## Zr2Pt2GaSb [I-42d]
r2SCAN results
CBM effective mass: 1.00 m_0

## C10H8CdClN3S [P-1]
r²SCAN+rVV10 results
second-order elastic constant C44: 7.4 GPa
second-order elastic constant C55: 4.9 GPa
second-order elastic constant C66: 8.0 GPa
second-order elastic constant C14: 0.6 GPa
second-order elastic constant C15: 0.6 GPa
second-order elastic constant C16: -1.4 GPa

## BaCu₃Zn [No. 11]
r2SCAN results
volume-normalised absorption cross-section of a small spherical particle in water over 400–700 nm: 24 μm²/μm³
volume-normalised absorption cross-section of a small spherical particle in water over 700–1350 nm: 4.0 μm²/μm³

## CaGeS₂ [No. 31]
r2SCAN results
EFG Vzz (Ca): 1.18 ×10²¹ V/m²
quadrupole asymmetry parameter for calcium: 0.60
magnitude of CQ(Ca): 1.17 MHz
highest nuclear quadrupole resonance frequency of calcium: 0.240 MHz
EFG Vzz (Ge): 6.44 ×10²¹ V/m²
quadrupole asymmetry parameter for germanium: 0.36

## niobium carbide (NbC) [No. 194]
r2SCAN results
Im ε_inter at ħω = 3 eV: 13
Im ε_inter at ħω = 5 eV: 14

## K₂Pu(BO₃)₂ [No. 166]
r2SCAN results
E_hull: 34 meV per atom
E_coh: 5.86 eV atom⁻¹
ρ: 4.74 g/cm^3
formation energy per atom including spin-orbit coupling: -2.748 eV atom⁻¹

## BiTa7O19 [P6322]
r2SCAN results
2p orbital population per O atom (occupied states): 4.9
occupied O 2p band centre relative to the VBM: -2.56 eV

## Sc2TiSnC [P4/mmm]
r2SCAN results
free-carrier plasma energy without interband screening: 2.71 eV
minimum unscreened ħω_p over polarizations: 2.40 eV
lowest plasmon frequency: 7.95 eV
solar absorptance αs (opaque): 55 %
visible transmittance T_vis at a film thickness of 10 nm: 26 %
width of the energy range where the principal components of Re ε differ in sign: 0.00 eV

## Ba₂Zn₆Sn₃ [No. 189]
r2SCAN results
Fermi-level density of states g(EF) in the presence of SOC: 0.24 per eV per atom

## C₃₀H₃₆Cl₄Mn₂N₆ [No. 2]
r²SCAN+rVV10 results
mean atomic spin moment of manganese including its induced spin density: 5 μB

## FeRh2Ir5 [I4/mmm]
r2SCAN results
shear elastic modulus: 182 GPa
modulus of elasticity: 459 GPa
negative ratio of transverse to axial strain: 0.26
ρ: 18.3 g/cm^3
B: 318 GPa
A^U: 0.34

## Cs₃MgSn₂Cl₉ [No. 164]
r²SCAN+rVV10 results
energy separation between the two highest valence bands: 1.46 eV

## C17H16ClNO [P21]
r²SCAN+rVV10 shifted to the HSE06 gap results
n∞: 1.80
ion-clamped dielectric constant: 3.23
589 nm refractive index: 1.85
birefringence in the long-wavelength limit: 0.313
Δn at 589 nm: 0.373
Abbe coefficient: 18

## K₂ReI₄Cl₂ [No. 12]
r²SCAN+rVV10 results
V/N: 34 Å³ per atom

## BiInSe [No. 62]
r²SCAN+rVV10 shifted to the HSE06 gap results
calculated absorption edge offset above Eg: 0.16 eV
photon energy at which the direct absorption coefficient reaches 10 μm⁻¹: 1.72 eV
α_direct at λ = 589 nm: 19 per μm
theoretical maximum power conversion efficiency of a 0.5 μm thick solar cell from direct absorption: 27.2 %

## LaCrSi₂ [No. 63]
r2SCAN results
nearest-neighbour Si–Si distance: 2.40 Å
shortest Cr–Si bond length: 2.52 Å
shortest La–Si bond length: 3.19 Å